Computed values

DFT-r2SCAN predicts that AlN(10-10) contacted by TaAl3 has an interface energy of 2.05 J/m^2.